Simulation summary

B₆Rh₂₁Sn₂ (No. 225)
functional: MACE-MPA-0 (machine-learned potential)
remark: without LO-TO splitting
highest Γ-point phonon frequency: 356 cm^-1

C₆H₃I₂NO₃ (No. 2)
functional: r2SCAN+D3(BJ)
computed bandgap: 1.91 eV

Cr2Cu2SbS6 (C2/m), spins parallel
functional: WC
net magnetic moment μ: 0.45 μB per atom

YPd2Al (P63/mmc), +2% biaxial strain in the (0001) plane, other dimensions held
functional: GGA-PBEsol
average DOS within approximately ±0.2 eV of the Fermi level: 0.566 states/eV per atom
elastic strain energy: 12.16 meV atom⁻¹
mean in-plane stress σ_∥ (positive = tensile): 5.125 GPa